compound & system & method & remark & result \\
\hline
bare AlN(10-10) surface & ordered monolayer of the carboxylic acid C8H8O2 (R-COOH → RCOO* + H*, R = benzyl, H* on a surface anion), 4.32 molecules per nm², 2 per cell & r2SCAN+rVV10 on rev-vdW-DF2 geometries & not checked against measurements & grafting energy per molecule from the vapour onto the ungrafted surface (favourable when negative) -4.64 eV \\
bare MgO(100) surface & ordered monolayer of the sulfonic acid C8H18O3S (R-SO3H → RSO3* + H*, R = octyl, H* on a surface anion), 3.25 molecules per nm², 2 per cell & rev-vdW-DF2 & not checked against measurements & grafting energy per molecule from the vapour onto the ungrafted surface (favourable when negative) -2.62 eV; reaction energy per unit area relative to the uncoated surface and gas-phase molecules (negative = favorable) -8.5 eV/nm² \\
clean Cu(100) & ordered monolayer of the sulfonic acid C6H6O3S (R-SO3H → RSO3* + ½ H2, R = phenyl), 3.94 molecules per nm², 2 per cell & rev-vdW-DF2 & not checked against measurements & grafting energy per molecule from the vapour onto the ungrafted surface (favourable when negative) -1.65 eV; reaction energy per unit area relative to the uncoated surface and gas-phase molecules (negative = favorable) -6.5 eV/nm²; work function of the unfunctionalized surface 4.82 eV \\
bare θ-TaN(0001), ending in Ta & ordered monolayer of the phosphonic acid C8H19O3P (R-PO(OH)2 → RPO3H* + ½ H2, R = octyl), 4.48 molecules per nm², 1 per cell & r2SCAN+rVV10 on rev-vdW-DF2 geometries & not checked against measurements; the uncoated surface has a lower, rebuilt form & grafting energy per molecule from the vapour onto the ungrafted surface (favourable when negative) -3.87 eV \\